Simulation summary

Within r2SCAN+rVV10, La4P2TeSe (P2/m) is found to have a states at the Fermi level per eV per atom of its element (La 5d) of 0.64, a states at the Fermi level per eV per atom of its element (La 4f) of 0.093, a states at the Fermi level per eV per atom of its element (P 3p) of 0.060, a states at the Fermi level per eV per atom of its element (Te 5s) of 0.002, a states at the Fermi level per eV per atom of its element (Te 5p) of 0.075 and a states at the Fermi level per eV per atom of its element (Se 4p) of 0.063.
Within r2SCAN+rVV10 shifted to the HSE06 gap, Pu2YTl3Te6 (C2/m) is found to have a refractive index at 589 nm (at 31° from c) of 3.17, a refractive index at 589 nm (along b) of 3.35 and a refractive index at 589 nm (at 13° from a) of 3.41.
Within r2SCAN meta-GGA, AgNi2Mg3 (P4/mmm) is found to have a resistivity times mean free path along worst axis of 12.3 ×10⁻¹⁶ Ω m².
Within r2SCAN meta-GGA, Au2NiFe (P4mm) is found to have a states at Fermi level with spin-orbit coupling of 0.45 per eV per atom.
TiInI4 (C2/m) was studied in r2SCAN+U+rVV10 shifted to the HSE06 gap, where its refractive index at 589 nm (along b) equals 2.45, its refractive index at 589 nm (at 15° from a) equals 2.56 and its refractive index at 589 nm (at 31° from c) equals 3.53.
In11Sb3O24 (P1) was studied in r2SCAN meta-GGA, where its electron density of states mass equals 0.21 m_e, its effective density of conduction states at 300 K equals 2.4e+18 per cm³, its distance to the next conduction band equals 2.79 eV, its hole mass equals 9.2 m_e, its hole density of states mass equals 11 m_e and its effective density of valence states at 300 K equals 8.9e+20 per cm³.
Within r2SCAN meta-GGA, InB3O6 (Ibam) is found to have a mean Bader charge (In) of 2.11 e, a mean Bader charge (B) of 2.44 e and a mean Bader charge (O) of -1.57 e.
Ti2FeCoPt2Al2 (P-4m2) was studied in r2SCAN meta-GGA, where its resistivity times mean free path along worst axis equals 21.1 ×10⁻¹⁶ Ω m² and its spin polarisation of current equals -1 %.